First-principles data

MgAgZn2Se4 in Ama2 by LDA -> density of electronic states g(E) within roughly 0.4 eV on either side of the Fermi level 0.383 states/eV per atom
As2Br2SeTe in Cm by rVV10 -> density of electronic states g(E) within roughly 0.4 eV on either side of the Fermi level 0.224 states/eV per atom, configurational energy relative to the ordered Pm structure containing 46% unlike pairs 97.07 meV atom⁻¹
Au2Ba3P4Zn2 in P-3m1, at 4 GPa by PBEsol -> density of electronic states g(E) within roughly 0.4 eV on either side of the Fermi level 0.196 states/eV per atom
AlPt2 in Pmma, -3% biaxial strain in the (100) plane, other dimensions held by rMS-RPBEl -> density of electronic states g(E) within roughly 0.4 eV on either side of the Fermi level 0.220 states/eV per atom
Cr2MnMoO8 in Cm by r2SCAN -> density of electronic states g(E) within roughly 0.4 eV on either side of the Fermi level 0.298 states/eV per atom, spin polarisation in the vicinity of the Fermi level 71.01 %, maximum spin magnetic moment on a single atom 3.142 μ_B
μ-Co6Nb7, +1.5% uniaxial strain along [11-20] by LDA -> density of electronic states g(E) within roughly 0.4 eV on either side of the Fermi level 1.103 states/eV per atom
Mg4Pd3Cu in Fmmm by optPBE-vdW -> density of electronic states g(E) within roughly 0.4 eV on either side of the Fermi level 0.348 states/eV per atom
CaLaTe4Y2 in P2/m by r2SCAN -> density of electronic states g(E) within roughly 0.4 eV on either side of the Fermi level 0.526 states/eV per atom